Computed values

[mBEEF] F5H2NTe in P21 (remark: doubtful: it includes the strain energy of another functional's geometry): formation energy per atom = -1.51 eV atom⁻¹